{"compound": "Pb4Sn4SeS5Te2", "space_group": "Fmm2", "method": "PET-OMat-S (machine-learned potential)", "remark": "doubtful: the cell and its end members may not have kept one structure", "mixing energy relative to Pb2Sn2S3Te and Pb2Sn2Se3Te in the Pmm2 structure [meV atom⁻¹]": 6.073}